DFT-r2SCAN gives Zr3Sc on amorphous ZrO2 (remark: a learned potential made the glass) a Φm,vac (separated metal slab) of 3.316 eV and an unrelaxed Wad of 4.303 J m-2.
r²SCAN+rVV10 with HSE06 band edges gives the titanium aluminide (101) (P4/mmm)/molybdenum disulfide (0001) (R3m) interface (remark: this method failed a lab check: a barrier's change between two metals on one substrate) an electron barrier height of 0.57 eV and a hole barrier height of 0.84 eV.
DFT-r2SCAN predicts that tungsten mononitride deposited on germanium(110) has an interface energy of -0.87 J m-2.
DFT-r2SCAN predicts that an a-HfO2/InGaSb2 stack (remark: a learned potential made the glass; this method failed its lab check) has a dielectric film density of 8.912 g cm⁻³ and a high-frequency dielectric constant of the insulator of 4.128.
r²SCAN+rVV10 gives Zr(0001) on YF3(111) (β-YF3 structure) an interfacial distance of 1.44 Å.
r²SCAN+rVV10 with HSE06 band edges gives Pm-3m LaMg(100) on Fm-3m BaS(100) (remark: this method failed a lab check: a barrier's change between two metals on one substrate) an electron barrier height of 0.15 eV and a hole barrier height of 2.92 eV.
DFT-r2SCAN predicts that Hf5Si3 deposited on silicon(110), with segregated Ga has an interface energy of 1.00 J m-2.
r²SCAN+rVV10 with HSE06 band edges predicts that magnesium germanium arsenide (110) (I-42d) grown on cadmium sulfide (10-10) (P6_3mc) has a valence band lineup (MgGeAs2 measured from CdS) of 1.15 eV and a conduction band lineup (MgGeAs2 measured from CdS) of 0.47 eV.